First-principles data

formula  case  theory  remark  result
a-InGaZnO4 model prepared by cooling at 3 K/ps  O atom (bonded to 3 In and 1 Zn; 3.29 Å from the defect) at interstitial H (charge +1; as a hydroxyl; nearest metals Zn at 2.6 Å, Ga at 2.6 Å, Zn at 2.7 Å, In at 2.8 Å and In at 3.2 Å)  LAK on r²SCAN geometries  such values missed their lab check; a learned potential made the glass; includes a lasting rearrangement of the glass  ¹⁷O C_Q 2.09 MHz
amorphous In-Ga-Zn-O (In:Ga:Zn = 2:2:1)  O atom (bonded to 3 In and 1 Zn at 1.96 to 2.36 Å), undefected host, quenched structure no. 7  r2SCAN  such values missed their lab check; a learned potential made the glass  ¹⁷O C_Q -3.19 MHz; quadrupolar asymmetry parameter η_Q 0.17
amorphous In-Ga-Zn-O (In:Ga:Zn = 2:1:2)  O atom (bonded to 2 In and 1 Zn; 2.49 Å from the defect) at interstitial H (charge -1; as H on metal; nearest metals Zn at 1.6 Å, In at 2.1 Å, Zn at 2.5 Å, Ga at 2.5 Å and Zn at 3.2 Å)  LAK on r²SCAN geometries  such values missed their lab check; a learned potential made the glass; usually not the lowest form at this charge; includes a lasting rearrangement of the glass  ¹⁷O C_Q 4.66 MHz
amorphous In-Ga-Zn-O (In:Ga:Zn = 3:2:1)  O atom (bonded to 3 Ga; 3.18 Å from the defect) at interstitial H (charge +1; as a hydroxyl; nearest metals Ga at 2.4 Å, Zn at 2.5 Å, Ga at 3.1 Å, In at 3.2 Å and Zn at 3.7 Å)  HSE06 on r²SCAN geometries  such values missed their lab check; a learned potential made the glass  ¹⁷O C_Q 4.41 MHz
amorphous In-Ga-Zn-O (In:Ga:Zn = 1:3:2)  O atom (bonded to 2 Ga and 1 Zn; 3.44 Å from the defect) at interstitial H (charge +1; as a hydroxyl; nearest metals Zn at 2.5 Å, In at 2.7 Å, Zn at 2.8 Å, Ga at 3.0 Å and Zn at 3.0 Å)  HSE06 on r²SCAN geometries  such values missed their lab check; a learned potential made the glass  ¹⁷O C_Q 4.39 MHz
a-InZnO (In:Zn = 1:2)  O atom (bonded to 3 In and 1 Zn; 4.00 Å from the defect) at interstitial H (charge -1; as a hydroxyl; nearest metals Zn at 2.5 Å, Zn at 2.5 Å, Zn at 2.6 Å, Zn at 2.6 Å and In at 2.7 Å)  LAK on r²SCAN geometries  such values missed their lab check; a learned potential made the glass; it may ionize in a larger cell; metals trap two of the electrons, and in HSE06 such forms are almost never as stable as charge +1; the sign means little, as η is near 1  ¹⁷O C_Q -2.18 MHz
amorphous In-Ga-Zn-O (In:Ga:Zn = 10:1:1)  O atom (bonded to 4 In; 3.61 Å from the defect) at interstitial H (charge -1; as H on metal; nearest metals In at 1.8 Å, In at 1.9 Å, Ga at 3.1 Å, Ga at 3.3 Å and In at 3.3 Å)  HSE06 on r²SCAN geometries  such values missed their lab check; a learned potential made the glass; usually not the lowest form at this charge; includes a lasting rearrangement of the glass  ¹⁷O C_Q 1.32 MHz
a-InGaO (In:Ga = 1:2)  O atom (bonded to 1 In and 3 Ga; to 1 In and 2 Ga without the defect; 2.38 Å from the defect) at an O vacancy holding one H (charge -1; as H on metal; the missing O was bonded to 4 Ga; nearest metals Ga at 1.7 Å, Ga at 2.0 Å, Ga at 2.2 Å, Ga at 2.2 Å and Ga at 3.3 Å)  LAK on r²SCAN geometries  such values missed their lab check; a learned potential made the glass; it may ionize in a larger cell; metals trap two of the electrons, and in HSE06 such forms are almost never as stable as charge +1  ¹⁷O C_Q -2.88 MHz
a-InGaO (In:Ga = 3:1)  O atom (bonded to 4 In; 3.08 Å from the defect) at interstitial H (charge +1; as a hydroxyl; nearest metals In at 2.6 Å, In at 2.6 Å, Ga at 2.8 Å, In at 2.8 Å and In at 3.2 Å)  HSE06 on r²SCAN geometries  such values missed their lab check; a learned potential made the glass; includes a lasting rearrangement of the glass  ¹⁷O C_Q -2.34 MHz
amorphous In-Ga-Zn-O (In:Ga:Zn = 3:1:1)  O atom (bonded to 1 In, 1 Ga and 2 Zn; to 2 In, 1 Ga and 1 Zn without the defect; 2.17 Å from the defect) at an O vacancy holding one H (charge +1; as H on metal; the missing O was bonded to 2 In and 1 Zn; nearest metals In at 1.8 Å, Zn at 1.9 Å, In at 2.1 Å, In at 3.3 Å and Zn at 3.4 Å)  LAK on r²SCAN geometries  such values missed their lab check; a learned potential made the glass; includes a lasting rearrangement of the glass  ¹⁷O C_Q -1.87 MHz
a-InZnO (In:Zn = 1:1)  O atom (bonded to 2 In and 2 Zn; 3.78 Å from the defect) at an O vacancy (charge +2; the missing O was bonded to 1 In and 3 Zn; nearest metals Zn at 2.0 Å, Zn at 2.2 Å, Zn at 2.5 Å, In at 2.6 Å and Zn at 3.4 Å)  HSE06 on r²SCAN geometries  such values missed their lab check; a learned potential made the glass  ¹⁷O C_Q -0.94 MHz
amorphous In-Ga-Zn-O (In:Ga:Zn = 5:1:3)  O atom (bonded to 2 In, 1 Ga and 1 Zn; 3.08 Å from the defect) at an O vacancy (charge 0; the missing O was bonded to 1 Ga and 2 Zn; nearest metals Ga at 1.6 Å, Zn at 1.7 Å, Zn at 1.7 Å, Zn at 3.0 Å and Zn at 3.2 Å)  r2SCAN  such values missed their lab check; a learned potential made the glass  ¹⁷O C_Q 1.88 MHz; quadrupolar asymmetry parameter η_Q 0.64